Computed values

Na2ZnSiO4 [Pna21] by r2SCAN meta-GGA -> constant-volume specific heat capacity at 298 K 0.728 kJ/(kg K)
CaSiTeO6 [P312] by r2SCAN meta-GGA -> constant-volume specific heat capacity at 298 K 0.519 kJ/(kg K)
SrAg2O4 [I41/a] by r2SCAN meta-GGA -> constant-volume specific heat capacity at 298 K 0.380 kJ/(kg K)
BaSrMg2F8 [I-4] by r2SCAN meta-GGA -> constant-volume specific heat capacity at 298 K 0.608 kJ/(kg K)
RbNbO(AsO4)Cl [P4/nmm] by r2SCAN meta-GGA -> constant-volume specific heat capacity at 298 K 0.472 kJ/(kg K)
NH4NaPO3F·H2O [Pc] by r2SCAN+rVV10 -> constant-volume specific heat capacity at 298 K 1.15 kJ/(kg K)
InGaVF6 [P312] by r2SCAN+U -> constant-volume specific heat capacity at 298 K 0.549 kJ/(kg K)
Pd2GeO6 [C2/m] by r2SCAN+rVV10 -> constant-volume specific heat capacity at 298 K 0.408 kJ/(kg K)
Sr2ZnGe2O7 [P-421m] by r2SCAN meta-GGA -> constant-volume specific heat capacity at 298 K 0.464 kJ/(kg K)
AgCrZrS4 [P2/m] by r2SCAN meta-GGA -> constant-volume specific heat capacity at 298 K 0.419 kJ/(kg K)
Bi2CrO6 [Aea2] by r2SCAN meta-GGA -> constant-volume specific heat capacity at 298 K 0.313 kJ/(kg K)
K2TeO3 [P-3] by r2SCAN meta-GGA -> constant-volume specific heat capacity at 298 K 0.501 kJ/(kg K)